Calculated properties

the aqueous cleavage of the Si-C bond of Si(OSiH3)(OH)2-CH3 (a cluster model of a low-k organosilicate) by water, 3 further explicit waters, in pure water, an alternative to the lowest path found, direct path with no adduct by DLPNO-CCSD(T)/CBS//B3LYP-D4 plus ωB97M-V/SMD solvation (remark: this method missed its lab check) => Gibbs energy barrier at 25 °C (largest rise from the reactants or any minimum reached first) 216.3 kJ/mol
a-SiO2 with OH:Si = 1:6 (Si36O75H6 cell), one Ne atom, at one cell's lowest site, centred 3.03 Å from the nearest atom of the undisturbed glass, closest contact Ne to O 3.04 Å by r2SCAN on r2SCAN+rVV10 geometries (remark: not checked against measurements; the glass is a bond-switching model) => solution energy (from the free gas, negative if bound) -0.07 eV
isolated neutral As–Mo atom pair, lowest electronic state found, classical scattering by the repulsive part of the potential, by centre-of-mass energy by scalar-relativistic LDA (remark: not checked against measurements) => momentum-transfer cross section (at 100 eV) 4.43 Å², momentum-transfer cross section (at 300 eV) 2.77 Å², momentum-transfer cross section (at 1000 eV) 1.49 Å², momentum-transfer cross section (at 3000 eV) 0.801 Å²
the product complex of the gas-phase ligand exchange BBr3 + Zn(C2H5)2 → BBr2CH2CH3 + Zn(C2H5)Br, singlet by PW6B95-D3(BJ)//ωB97X-D3(BJ) (remark: not checked against measurements) => enthalpy at 298 K relative to the separated reactants -176.8 kJ/mol
gaseous GeMe3(dmae), name: (2-dimethylaminoethoxy)trimethylgermane by r2SCAN-D4//ωB97X-D3(BJ) (remark: not checked against measurements) => vertical ionization energy 7.71 eV, adiabatic ionization energy 6.89 eV
electron-induced loss of a singly charged iodine cation from gas-phase InClI2 leaving neutral InClI and 2 free electrons by PBE0-D3(BJ)//ωB97X-D3(BJ) (remark: not checked against measurements) => thermochemical threshold energy at 0 K 12.92 eV
clean (111) facet of Cu, bis(ethylcyclopentadienyl)ruthenium adsorbed on a full inhibitor layer of 3-hexyne (bound by hexyne → C6H9* + ½ H2; 2.7 per nm²), less one molecule per cell,, 1.48 nm² cell by r2SCAN+rVV10 => shortest distance from the molecule's H to the surface's Cu 2.77 Å, height of the precursor's Ru above the undisturbed layer's top heavy atom 1.5 Å, net Bader charge of the adsorbed molecule -0.02 e
process e⁻ + CoF(CO)3 → CoF(CO)2⁻ + CO (DEA, gas phase) by B2GP-PLYP-D3(BJ)//ωB97X-D3(BJ) (remark: not checked against measurements; a ground state's spin is unsure; spin-contaminated) => thermochemical threshold energy at 0 K -0.59 eV
the reaction SiCl2I2* → SiCl2I* + I* on Co/Si-terminated CoSi(100) by rev-vdW-DF2 (remark: this method missed its lab check; an adsorbed state has a lower form, perhaps behind a barrier) => activation barrier from the adsorbed reactant 0.11 eV
CuAuSn (I4/mmm), r2SCAN structure by LAK + Boltzmann transport with a constant mean free path (remark: not checked against measurements) => transverse orbital magnetoresistance Δρ/ρ (averaged over three axes, with field times mean free path at 100 T nm) 1.8 %, transverse orbital magnetoresistance Δρ/ρ (averaged over three axes, with field times mean free path at 1000 T nm) 39 %, longitudinal orbital magnetoresistance Δρ/ρ (averaged over three axes, with field times mean free path at 100 T nm) 0.66 %, longitudinal orbital magnetoresistance Δρ/ρ (averaged over three axes, with field times mean free path at 1000 T nm) 12 %
the reaction SiH3F* → SiH2F* + H* on Si-terminated tetragonal WSi2(112) by rev-vdW-DF2 => Si-H distance in the transition state (breaking bond) 1.65 Å, magnitude of the transition state's imaginary frequency (rigid slab) 100 cm-1, net Bader charge on the adsorbate in the transition state -0.26 e, zero-point correction to the forward barrier -0.07 eV
amorphous SiO2 with 4.1 × 10¹⁴ F atoms/cm², inhibitor layer of (dimethylamino)trimethylsilane (bound by SiMe3(NMe2) → SiC3H9* + C2H6N*, opening a bond of the surface), 1.45 nm² cell by r2SCAN+rVV10 (remark: this method missed its lab check on layers' densities and losses; one more molecule would fit; one patch of a glass that a learned potential made; sensitive to the site; the slab has a lower form; this layer may not form) => reaction energy per added molecule (from 0 to 0.7 per nm²) -2.30 eV, reaction energy per added molecule (from 0.7 to 1.4 per nm²) -0.69 eV
amorphous InGaZnO4 (cooled at 3 K/ps), H atom (neighbours Zn at 1.73 Å (which has 3 O), In at 1.80 Å (4 O); nearest O at 2.49 and 2.54 Å) at interstitial H (charge -1; as H on metal; nearest metals Zn at 1.7 Å, In at 1.8 Å, In at 2.8 Å, Ga at 3.3 Å and Zn at 3.5 Å) by LAK on r2SCAN geometries (remark: such values missed their lab check, which had only other elements; a learned potential made the glass; usually not the lowest form at this charge) => quadrupole coupling C_Q of ²H 0.061 MHz, field-gradient asymmetry η 0.52
isolated neutral Mn–Tl atom pair, lowest electronic state found, relative to the separate atoms by scalar-relativistic PBE0 (remark: not checked against measurements) => interaction energy (0.3 Å apart) 11102.0 eV, interaction energy (0.35 Å apart) 7342.5 eV, interaction energy (0.4 Å apart) 4999.0 eV, interaction energy (0.45 Å apart) 3527.3 eV, interaction energy (0.5 Å apart) 2557.8 eV, interaction energy (0.6 Å apart) 1390.3 eV
gaseous Re(OH)4⁻, triplet, anion of: tetrahydroxorhenium by ωB97M-V//ωB97X-D3(BJ) (remark: the singlet is spin-contaminated, so the true gap is probably about twice this; a ground state's spin is unsure) => electronic energy of the singlet relative to the triplet 0.25 eV
Zr5Sb3S (P63/mcm), r2SCAN structure by r2SCAN + Boltzmann transport with a constant mean free path (remark: this method missed its lab check; a component's sign depends on the scattering that is assumed; so anisotropic that a polycrystal's value can lie far from the mean) => ordinary weak-field Hall coefficient at 295 K (negative if electron-like) (field along a) 2.89 ×10⁻¹⁰ m³/C, ordinary weak-field Hall coefficient at 295 K (negative if electron-like) (field along c) 15.1 ×10⁻¹⁰ m³/C, ordinary weak-field Hall coefficient at 295 K (negative if electron-like) (averaged over directions) 6.97 ×10⁻¹⁰ m³/C